When the reaction BuPO3H2 → O2P(OH)Bu* + H* (by O-H scission; BuPO3H2 = butylphosphonic acid) on native copper oxide modeled as Cu2O(100) with 5.6 bridging OH nm⁻² (1.43 nm² cell) is calculated with r2SCAN+rVV10, the product-state length of the newly formed H–O bond is 0.99 Å and the product-state length of the newly formed O–Cu bond is 1.93 Å. We ran rev-vdW-DF2 on the reaction Mo(CO)* → Mo* + CO* on Si-terminated hexagonal MoSi2(10-11) (remark: this method puts whole depositions too far uphill) and found that its reaction energy with each species adsorbed separately is 0.24 eV. We ran r2SCAN on N at the bcc Mo Σ9 (114)[1-10] symmetric tilt GB (one solute atom per 0.84 nm²) (remark: only its sign was checked against measurements) and found that its Rice-Wang ΔW_sep per solute, no solute migration to a better surface site after cleavage (< 0 embrittling) is -0.02 eV and its W_sep(segregated) − W_sep(clean), as-cleaved solute position is 0.00 J m⁻². When the gas-phase electron-impact dissociative ionization GaF3(C2H4) + e⁻ → F⁺ + GaF2(C2H4) + 2e⁻ is calculated with ωB97M-V//ωB97X-D3(BJ) (remark: not checked against measurements), the thermochemical threshold at 0 K is 22.71 eV.